Crystal & Symmetry & System & Functional & Remark & Result \\
\hline
scheelite-type WBaO$_4$ & I4$_1$/a, tetragonal & neutral interstitial copper ($\mathrm{Cu_{i}}$), 24-atom simulation cell & LDA+U & doubtful & net spin moment of the cell 0.482 μB; largest spin moment on one atom 0.126 μB \\
LaLi$_3$CSe & Cm, monoclinic & arsenic at the selenium position ($\mathrm{As_{Se}}$), substituted fraction x = 1/4 & vdW-DF-cx & doubtful & net spin moment of the cell 0.142 μB; largest spin moment on one atom 0.062 μB \\
AlCl3 & C2/m & Zn substituting for Al, under -1.5% of biaxial strain in the (001) plane, 12.5% Zn & PBEsol+D3(BJ) & doubtful: the moment doesn't fit the electron count, so bands are partly filled on this k-mesh & net spin moment of the cell 0.740 μB; largest spin moment on one atom 0.076 μB \\
ordered Ge$_{0.875}$Si$_{0.125}$ & P3m1, trigonal & manganese at the silicon position ($\mathrm{Mn_{Si}}$), substituted fraction x = 1/4 & DFT-PBEsol & doubtful: the moment doesn't fit the electron count, so bands are partly filled on this k-mesh & net spin moment of the cell 3.223 μB; largest spin moment on one atom 3.119 μB \\
barium tin titanium oxide (Ba$_2$SnTiO$_6$) & Fm-3m, cubic & antimony at the titanium position ($\mathrm{Sb_{Ti}}$), substituted fraction x = 1/4 & DFT-PBEsol & doubtful & net spin moment of the cell 0.479 μB; largest spin moment on one atom 0.100 μB \\
magnesium cadmium zinc telluride (MgCd$_3$Zn$_2$Te$_6$) & P3m1, trigonal & neutral zinc vacancy ($\mathrm{V_{Zn}}$) (site 2 of 2), 36-atom simulation cell & PBE+D3 & doubtful: the moment doesn't fit the electron count, so bands are partly filled on this k-mesh & net spin moment of the cell 1.555 μB; largest spin moment on one atom 0.286 μB \\
rock-salt ZnO & Fm-3m & neutral Zn vacancy, 32-atom cell & DFT-PBE & - & net spin moment of the cell 1.974 μB; largest spin moment on one atom 0.116 μB \\
CuCrO2 & C2/m & Sn substituting for Cr, 1 in 8 & DFT-PBEsol & doubtful: the moment doesn't fit the electron count, so bands are partly filled on this k-mesh & net spin moment of the cell 3.446 μB; largest spin moment on one atom 2.724 μB \\
Mg4AsBr3Cl2 & P31m, #157 & sulfur replacing bromine (S_Br), 1 out of 9 & DFT-PBEsol & - & net spin moment of the cell 0.998 μB; largest spin moment on one atom 0.269 μB \\
MgCdSn2O6 & R3 & N substituting for O (4-fold site), 8.33% N & DFT-PBEsol & - & net spin moment of the cell 0.998 μB \\
InGaS3 & R32 & Ge substituting for Ga, 12.5% Ge & DFT-PBEsol & doubtful & net spin moment of the cell 0.906 μB; largest spin moment on one atom 0.129 μB \\
cubic InN & - & neutral indium vacancy ($\mathrm{V_{In}}$), 32-atom simulation cell & DFT-PBE & - & net spin moment of the cell 3.074 μB; largest spin moment on one atom 0.706 μB \\
InGaAl2O6 & Cm & P substituting for O (next to 2 Al, 1 Ga and 1 In), 1 in 18 & PBE+D3 & - & net spin moment of the cell 1 μB; largest spin moment on one atom 0.647 μB \\
n = 2 Ruddlesden–Popper Ti$_2$Sr$_3$O$_7$ & - & neutral oxygen vacancy ($\mathrm{V_{O}}$) (site 3 of 3), 24-atom simulation cell & PBEsol+U & doubtful & net spin moment of the cell 0.271 μB; largest spin moment on one atom 0.049 μB \\
ordered W$_{0.5}$Mo$_{0.5}$Se$_2$ & Pmmn, orthorhombic & neutral selenium-on-molybdenum antisite defect ($\mathrm{Se_{Mo}}$), 24-atom simulation cell & rev-vdW-DF2 & doubtful: the moment doesn't fit the electron count, so bands are partly filled on this k-mesh & net spin moment of the cell 0.621 μB; largest spin moment on one atom 0.202 μB \\
In2Ga3P5 & Cm & Pb substituting for Ga (site 3 of 3), 11.1% Pb & mBJ & doubtful & net spin moment of the cell 0.495 μB; largest spin moment on one atom 0.053 μB \\
ordered In$_{0.5}$Al$_{0.5}$N & P3m1, trigonal & cadmium at the indium position ($\mathrm{Cd_{In}}$), at a (0001) biaxial strain of +1.5% (ordered structure's axes), site fraction 1/9 & r2SCAN+rVV10 & - & net spin moment of the cell 1 μB; largest spin moment on one atom 0.159 μB \\
Ge5SiN8 & I-4 & Bi substituting for Ge (site 2 of 2), 10% Bi & DFT-PBE & doubtful: the moment doesn't fit the electron count, so bands are partly filled on this k-mesh & net spin moment of the cell 0.778 μB; largest spin moment on one atom 0.101 μB \\
scandium aluminum nitride (Sc$_2$AlN$_3$) & P-3m1, trigonal & carbon at the nitrogen position ($\mathrm{C_{N}}$) (next to 3 Al and 3 Sc), substituted fraction x = 1/12 & DFT-PBE & doubtful & net spin moment of the cell 0.185 μB; largest spin moment on one atom 0.062 μB \\
ZnMgSSe & P3m1, trigonal & neutral magnesium vacancy ($\mathrm{V_{Mg}}$), 36-atom simulation cell & DFT-PBEsol & doubtful & net spin moment of the cell 0.498 μB; largest spin moment on one atom 0.084 μB \\
Ga$_4$In$_2$PAs$_5$ & Pm, monoclinic & titanium at the indium position ($\mathrm{Ti_{In}}$) (next to 2 As and 2 P), substituted fraction x = 1/4 & DFT (LDA) & - & net spin moment of the cell 0.925 μB; largest spin moment on one atom 0.735 μB \\
copper nickel oxide (CuNi$_2$O$_4$) & Fd-3m, cubic & neutral copper vacancy ($\mathrm{V_{Cu}}$), 28-atom simulation cell & DFT-PBEsol & doubtful & net spin moment of the cell 0.015 μB \\
indium gallium aluminum nitride (In$_2$GaAlN$_4$) & I-4, tetragonal & neutral indium vacancy ($\mathrm{V_{In}}$) (site 1 of 2), 32-atom simulation cell & DFT-PBE & - & net spin moment of the cell 1 μB; largest spin moment on one atom 0.270 μB \\
indium aluminum nitride (InAl$_5$N$_6$) & P3m1, trigonal & carbon at the nitrogen position ($\mathrm{C_{N}}$) (site 4 of 6), x_C = 5.56% & DFT-HSE06 & doubtful & net spin moment of the cell 1 μB \\